Computed values

formula  space group  functional  result
Al4 Ge1 O10 Ti1  No. 38  MACE-MPA-0+D3(BJ) (machine-learned potential)  Hill-averaged shear modulus GH 100.1 GPa; isotropic Young's modulus in the Voigt–Reuss–Hill (VRH) scheme 256.6 GPa; Poisson's ratio (Hill) 0.282
RbScPo2  R-3m  HSE06  Hill-averaged shear modulus GH 16.63 GPa; isotropic Young's modulus in the Voigt–Reuss–Hill (VRH) scheme 41.63 GPa; elastic stiffness c11 52.05 GPa; elastic stiffness c12 15.35 GPa; elastic stiffness c13 16.59 GPa; elastic stiffness c33 50.15 GPa
Ag1 Cd1 Y10  No. 139  PET-MAD-S 1.6 (machine-learned potential)  Hill-averaged shear modulus GH 21.26 GPa; isotropic Young's modulus in the Voigt–Reuss–Hill (VRH) scheme 54.43 GPa; highest Γ-point phonon frequency of the simulation cell 148.2 cm-1; excess enthalpy over a mechanical mixture of P4/mmm Y5Ag and P4/mmm Y5Cd -0.780 meV per atom; Poisson's ratio (Hill) 0.280; longitudinal acoustic velocity (polycrystalline average) 3.722 km/s
Mo1 Ta2 Ti1  No. 71  EAM (force field)  Hill-averaged shear modulus GH 70.72 GPa; isotropic Young's modulus in the Voigt–Reuss–Hill (VRH) scheme 187.3 GPa; Poisson's ratio (Hill) 0.324; longitudinal acoustic velocity (polycrystalline average) 4.715 km/s; vt (polycrystal) 2.405 km/s; Debye temperature from elastic wave velocities 311.0 K
Sn1 Zr2  No. 140  PET-OMat-S (machine-learned potential)  Hill-averaged shear modulus GH 67.73 GPa; isotropic Young's modulus in the Voigt–Reuss–Hill (VRH) scheme 167.8 GPa; elastic stiffness c11 189.6 GPa; elastic stiffness c12 60.69 GPa; elastic stiffness c13 65.59 GPa; elastic stiffness c33 202.8 GPa
ordered KMgAs0.5Sb0.5  No. 99  PET-OMat-S (machine-learned potential)  Hill-averaged shear modulus GH 15.68 GPa; isotropic Young's modulus in the Voigt–Reuss–Hill (VRH) scheme 38.49 GPa; elastic stiffness c11 55.92 GPa; elastic stiffness c12 7.92 GPa; elastic stiffness c13 13.15 GPa; elastic stiffness c33 34.55 GPa
ordered Sn0.5Si0.25Ge0.25  No. 186  GFN1-xTB (tight binding)  Hill-averaged shear modulus GH 23.88 GPa; isotropic Young's modulus in the Voigt–Reuss–Hill (VRH) scheme 64.21 GPa; highest Γ-point phonon frequency of the simulation cell 388.6 cm-1; excess enthalpy over a mechanical mixture of P63/mmc SnGe and P63/mmc SnSi -66.78 meV per atom; Poisson's ratio (Hill) 0.345; HV (empirical estimate) 3.605 GPa
N7 Nb3 Ta2 V2  No. 156  PET-OMAD-S (machine-learned potential)  Hill-averaged shear modulus GH 207.2 GPa; isotropic Young's modulus in the Voigt–Reuss–Hill (VRH) scheme 508.0 GPa; elastic stiffness c11 560.8 GPa; elastic stiffness c12 168.5 GPa; elastic stiffness c13 151.7 GPa; elastic stiffness c33 725.9 GPa
Au1 K1 O2 Rb4 Te1  No. 123  r2SCAN  Hill-averaged shear modulus GH 10.52 GPa; isotropic Young's modulus in the Voigt–Reuss–Hill (VRH) scheme 27.32 GPa; elastic stiffness c11 41.22 GPa; elastic stiffness c12 7.60 GPa; elastic stiffness c13 14.02 GPa; elastic stiffness c33 53.20 GPa
ordered Al0.75Ga0.25N  No. 121  PBEsol  Hill-averaged shear modulus GH 115.7 GPa; isotropic Young's modulus in the Voigt–Reuss–Hill (VRH) scheme 290.5 GPa; elastic stiffness c11 283.6 GPa; elastic stiffness c12 155.8 GPa; elastic stiffness c13 155.5 GPa; elastic stiffness c33 283.1 GPa
C1 Ge3  No. 44  PET-OMat-S (machine-learned potential)  Hill-averaged shear modulus GH 24.06 GPa; isotropic Young's modulus in the Voigt–Reuss–Hill (VRH) scheme 64.58 GPa; Poisson's ratio (Hill) 0.342; HV (empirical estimate) 3.633 GPa; longitudinal acoustic velocity (polycrystalline average) 4.347 km/s; vt (polycrystal) 2.130 km/s
Ca2 In2 N1 Sr2  No. 141  MACE-MPA-0 (machine-learned potential)  Hill-averaged shear modulus GH 26.17 GPa; isotropic Young's modulus in the Voigt–Reuss–Hill (VRH) scheme 64.16 GPa; elastic stiffness c11 79.00 GPa; elastic stiffness c12 13.86 GPa; elastic stiffness c13 27.77 GPa; elastic stiffness c33 55.51 GPa